Calculated properties

- Zn3Zr2O7 (100) [Cmc2_1]: r²SCAN ionization energy 6.46 eV
- LaBi3Te6 [P21/m], (10-1) surface: r2SCAN+rVV10 ionization energy 4.46 eV